1. (In,Nb)-codoped HfO2 in the non-polar Pbcn phase, with In on 12.5% and Nb on 12.5% of cation sites, stress-free, Hf24In4Nb4O64 SQS supercell, one configuration: DFT (LDA) (remark: not checked against measurements) energy relative to the polar o-phase (Pca2_1) 82.3 meV per formula unit
2. Si(100)-(2×1), with one NH2 and one H on each dimer, and every NH2 on the same side of the row, band of the antisymmetric Si-N stretch of NH bonded to two Si (one mode per cell) at the reacting site after the step N-H* + SiMe3(NMe2) → N-SiMe3* + HNMe2, 1.2 nm² cell: DFT-PBEsol (remark: the product may have lower forms) bond length averaged over the stretching bonds 1.738 Å